With PBEsol, we obtain for AsRhF6 in R-3, rhombohedral a calculated smallest direct gap of 1.410 eV.